DFT results

Calculations on MnCdO2 (space group C2/m, no. 12) (+0.8% axial strain in the [100] direction) with PBE yield a longest distance from Cd to its first shell of neighbours of 2.408 Å and a mean transverse strain of -0.256 %.
With PBE, we obtain for NbWMoSi6 (space group Imm2) (at 8 GPa) a density of states within about 0.2 eV of the Fermi level of 0.246 states/eV per atom.
Calculations on B4As3Sb (space group Cm, no. 8) (biaxial ε∥ = -1%, (001) plane) with PBEsol (remark: without LO-TO splitting) yield a top optical phonon of 716 cm-1.
Calculations on RuCdP2 (space group R3m, no. 160) with PET-MAD-S 1.6 (machine-learned potential) yield a volume of 21 Å³/atom.
Calculations on Fe3O4 (space group Fd-3m, no. 227) (biaxial ε∥ = +1.6%, (110) plane) with PBEsol (remark: not the ground state) yield a density of 5.808 g/cm³, a mean distance to the nearest neighbour of 1.920 Å, a shortest distance from O to its first shell of neighbours of 1.910 Å, a longest distance from O to its first shell of neighbours of 1.943 Å and a strain normal to the (110) plane of -2.132 %. As measured, unstrained Fe3O4 (magnetite, Fd-3m) has a density of 5.2 g/cm³ (synthetic).
Calculations on HfCs2I6 (space group Fm-3m, no. 225) (biaxial ε∥ = +2%, (110) plane) with r2SCAN yield a lowest optical phonon at the zone centre (negative if imaginary) of 10.20 cm⁻¹, a mean electronic relative permittivity of 3.653 and a long-wavelength refractive index (mean over directions) of 1.911.
With PBE, we obtain for Hf2GaLiO6 (space group P4/mmm, no. 123) an energy of formation of -2.3 eV/atom.
Calculations on MoHfTe4 (space group Pmn2_1, no. 31) with PBE+D3(BJ) yield a volume of 26 Å³/atom.